Calculated properties

r2SCAN+SOC predicts that the (001) surface of ScGe [Pnma] (5.4 Å film) has an E_vac − EF of 3.62 eV.

LAK gives a neutral Hf-on-Zn antisite in HfWZn4 [F-43m] (24-atom cell) a D(E) averaged from about 0.4 eV below to about 0.4 eV above EF of 0.505 states/eV per atom.

SCAN+rVV10 gives S substituting for N (next to 1 In, 2 Sc and 3 Y) in Y3Sc3In2N8 [P2/m] (1 in 16) (remark: doubtful: it includes the strain energy of another functional's geometry) a substitution energy E_sub of 0.94 eV.

GW (G0W0 from r2SCAN) gives Sn substituting for S in SO3 [P21/c] (1 in 8) a calculated HOMO-LUMO energy gap ΔEHL of 3.974 eV.

DFT-PBEsol gives CsKO8Br2 [R-3m] an electron effective mass of 0.82 m0.

MVS gives substitutional Ta on the Zr site (TaZr) in MnTi₄Zr [C2/m] (x_Ta = 25%) a D(E) averaged from about 0.4 eV below to about 0.4 eV above EF of 0.841 states/eV per atom.

AM05 gives substitutional I on the Cl site (ICl) (site 3 of 4) in SrCl₄ [P1̄] (1-in-24 replacement) (remark: doubtful: it includes the strain energy of another functional's geometry) a substitution energy E_sub of -0.36 eV.

DFT-r2SCAN predicts that substitutional Cu on the Fe site (Cu_Fe) in FeMoV₂ [P4/mmm] (1-in-8 replacement) has a unit-cell parameter a of 4.173 Å, a c of 2.986 Å, a doped-site bond distance d_avg, averaged over the 8 nearest neighbours of 2.602 Å and an atomic volume change ΔΩ/Ω0 of 0.533 %.

PET-OMat-S (machine-learned potential) gives NbFe2In [Fm-3m] a Hill-averaged shear modulus GH of 92.57 GPa, a Young's modulus (Voigt–Reuss–Hill average) of 237.1 GPa, a C11 of 292.0 GPa, a C12 of 124.4 GPa, a C44 of 98.94 GPa and a Poisson's ratio (Voigt–Reuss–Hill average) of 0.281.

DFT-HSE06 gives O substituting for N (site 3 of 6) in Zr4TiCrN6 [P3m1] (1 in 24) a total magnetic moment per cell of 10.15 Bohr magnetons and a max. atomic spin moment ms of 2.364 Bohr magnetons.

HISS+SOC predicts that a (100)-oriented film of In₂ZnPd₂ (about 10 Å thick, orientation given in the ordered crystal's axes, with tin in place of the outermost indium) has a calculated band gap of 0.00 eV.

DFT-r2SCAN gives PtRu₅CoNb₅ [Imm2] an average bond length from Co to its 13 closest atoms of 2.800 Å.

DFT (LDA) gives NiPdHf₂Si₂ [R3m] a cell volume per atom of 16.5 A^3/atom.

r2SCAN+D3(BJ) gives Sn₃ZrS₇Se [Pm] (remark: doubtful) a directionally averaged hole effective mass (harmonic mean) of 0.496 m0.

r2SCAN+D3(BJ)-ATM+SOC predicts that the (001) surface of KGaH2 [Cmcm] (13.5 Å film) has an E_vac − E_CBM of 2.51 eV.

DFT-PBEsol predicts that a neutral Ga vacancy (VGa) (next to 1 As and 3 P) in GaIn₂P₂As [Pm] (24-atom supercell, referenced to the pure elements) (remark: doubtful) has a formation energy of 3.78 eV.

DFT-r2SCAN gives a neutral Cu vacancy (VCu) in CuCo₄Ti [F4̄3m] (supercell of 24 atoms) (remark: doubtful) an average outward relaxation of the first-neighbor shell around the defect of 0.003 Å and a displacement d_max of the most displaced host atom of 0.012 Å.

DFT-r2SCAN gives substitutional Sc on the Nb site (ScNb) in palmierite-type Nb₂Ba₃O₈ [R3̄m] (1-in-4 replacement) a unit-cell parameter a of 6.014 Å, a c of 21.71 Å, a doped-site bond distance d_avg, averaged over the 4 nearest neighbours of 1.969 Å and an atomic volume change ΔΩ/Ω0 of 0.041 %.

WC predicts that substitutional Bi on the Sr site (BiSr) in cubic perovskite TiSrO₃ (1-in-8 replacement) (remark: doubtful: it includes the strain energy of another functional's geometry) has a substitution energy E_sub of 5.64 eV.

DFT-r2SCAN predicts that a 2D sheet of HMnCl₃ [P1̄] (number of layers: 2) (remark: not the ground state) has a magnetic moment of 1.00 Bohr magnetons per atom.

DFT-r2SCAN gives substitutional Hg on the Al site (HgAl) in AlGaSrS₄ [P4/nbm] (1-in-4 replacement) a substitution energy E_sub of 4.76 eV.

DFT-HSE06 gives the In₂IrCa(001) surface [Cmcm] (t_film = 8.0 Å) a D(E) averaged from about 0.2 eV below to about 0.2 eV above EF of 0.393 states/eV per atom.

DFT-PBEsol predicts that a sheet of Sn2Te3 [R-3m] (1 layer) (remark: doubtful: it includes the strain energy of another functional's geometry) has a formation energy of -0.17 eV/atom.

DFT-r2SCAN predicts that the Al₂IrLa(110) surface [Cmcm] (t_film = 7.8 Å) has an E_vac − EF of 4.24 eV.